{"compound": "Pt₂SSeTe₂", "space_group": "No. 160", "method": "LDA", "density of states within about 0.2 eV of the Fermi energy [states/eV per atom]": 0.728}
{"compound": "Zr₃S₂Se₂Te₂", "space_group": "No. 164", "system": "+1% biaxial strain in the (0001) plane", "method": "BEEF-vdW", "density of states within about 0.2 eV of the Fermi energy [states/eV per atom]": 0.187, "E(ε) − E(0) [meV per atom]": 1.665, "average in-plane stress (σ_xx + σ_yy)/2 (tensile > 0) [GPa]": 0.946}